{"formula": "titanium arsenide (Ti2As)", "case": "(001) surface slab, about 14 Å thick, with V for the outermost Ti", "xc": "DFT (LDA)", "work function Φ [eV]": 3.9}
{"formula": "SrLa3MgIn3 intermetallic", "sg": "#160", "xc": "DFT (PBEsol)", "formation energy from the elements [eV/atom]": -0.4}
{"formula": "zirconium platinum nitride (Zr3PtN)", "sg": "#63", "xc": "optPBE-vdW", "electronic DOS in a window of about ±0.2 eV centered on the Fermi energy [states/eV per atom]": 0.532}
{"formula": "Mg5Pt6Al intermetallic", "sg": "#71", "case": "neutral Pt_Mg (site 2 of 3), 24-atom cell, from the pure elements", "xc": "SCAN+rVV10", "remark": "doubtful: it includes the strain energy of another functional's geometry", "defect formation energy [eV]": 2.0}
{"formula": "Al2Cu2S2TeSe", "sg": "#6", "xc": "hybrid DFT (HSE06)", "cell volume per atom [Å^3/atom]": 22}
{"formula": "TiPd5Cu2 intermetallic", "sg": "#139", "case": "(1 0 0) face, 7.9 Å film", "xc": "DFT (PBEsol)", "electronic DOS in a window of about ±0.2 eV centered on the Fermi energy [states/eV per atom]": 0.320}
{"formula": "BiSb3SeTe5", "sg": "Cm", "case": "sheet, 2 layers", "xc": "HSE06@PBE", "remark": "doubtful", "electron affinity χ [eV]": 4.1}
{"formula": "TiVCoAl", "case": "(110) film, about 8 Å thick", "xc": "BEEF-vdW", "work function Φ [eV]": 4.5}
{"formula": "indium gold arsenide (InAuAs2)", "sg": "#12", "case": "(0 1 0) face, 7.4 Å film", "xc": "rMS-RPBEl", "electronic DOS in a window of about ±0.2 eV centered on the Fermi energy [states/eV per atom]": 0.424}
{"formula": "YScO3", "sg": "R-3", "case": "(10-11) surface, 13.6 Å film", "xc": "hybrid DFT (HSE06)", "surface formation energy [J m-2]": 1.7}
{"formula": "strontium zirconium aluminum oxide (Sr2ZrAlO6)", "sg": "#225", "case": "neutral V_O, 30-atom cell", "xc": "DFT (r2SCAN)", "average outward movement of the atoms coordinating the defect site [Å]": 0.165, "maximum atomic displacement in the host lattice [Å]": 0.436}
{"formula": "rubidium sodium magnesium oxide (RbNaMgO2)", "case": "(001) surface slab, about 9 Å thick (on the ordered crystal's own axes), with Tl for the outermost Rb", "xc": "MVS", "calculated smallest valence-to-conduction band gap at the same k-point [eV]": 2.634}
{"formula": "RhGe4", "sg": "P3121", "case": "Al substituting for Ge (site 1 of 3), 1 in 24", "xc": "hybrid DFT (HSE06)", "substitutional energy [eV]": -0.6}
{"formula": "Pb6S2Se3Te", "sg": "#164", "xc": "hybrid DFT (HSE06)", "lattice constant a [Å]": 4.355, "c-axis lattice parameter [Å]": 21.36}
{"formula": "CaLa2CoBi intermetallic", "sg": "#10", "case": "Sr_La, 1 in 12", "xc": "DFT (PBEsol)", "electronic DOS in a window of about ±0.4 eV centered on the Fermi energy [states/eV per atom]": 0.605}
{"formula": "TiRu3Al2 intermetallic", "sg": "#123", "case": "(1 0 1) face, 11.4 Å film", "xc": "DFT (LDA)", "electronic DOS in a window of about ±0.2 eV centered on the Fermi energy [states/eV per atom]": 0.633}